{"formula": "rutile-type TiO2 with 3 Ga and 3 Ta substituted on the Ti sublattice per 8-formula-unit cell", "case": "one quasi-random cell, stress-free, space group Imm2", "xc": "DFT-PBEsol", "remark": "not checked against measurements; its symmetry isn't settled", "lowest Γ-point optical phonon frequency (24-atom cell, no LO-TO splitting) [cm^-1]": 9, "highest long-wavelength optical phonon frequency (24-atom cell, no longitudinal-transverse splitting) [cm^-1]": 857}
{"formula": "perovskite-type BaZrO3", "case": "(110) film at +2% biaxial strain, space group Ibam", "xc": "DFT-PBEsol", "remark": "not checked against measurements", "lowest Γ-point optical phonon frequency (20-atom cell, no LO-TO splitting) [cm^-1]": 36, "highest long-wavelength optical phonon frequency (20-atom cell, no longitudinal-transverse splitting) [cm^-1]": 760}
{"formula": "4-formula-unit SrTiO3 perovskite supercell with 1 Zr substituted for Ti", "case": "(110) film at -2% biaxial strain, space group P1", "xc": "DFT-PBEsol", "remark": "not checked against measurements; for one orientation of the dopants", "lowest Γ-point optical phonon frequency (20-atom cell, no LO-TO splitting) [cm^-1]": 51, "highest long-wavelength optical phonon frequency (20-atom cell, no longitudinal-transverse splitting) [cm^-1]": 850}
{"formula": "CaTiO3 in the perovskite structure with 1 Ta and 1 N substituting for Ti and O, respectively, per 8 f.u.", "case": "lowest arrangement found, stress-free, space group P1", "xc": "DFT-PBEsol", "remark": "not checked against measurements", "lowest Γ-point optical phonon frequency (40-atom cell, no LO-TO splitting) [cm^-1]": 55, "highest long-wavelength optical phonon frequency (40-atom cell, no longitudinal-transverse splitting) [cm^-1]": 905}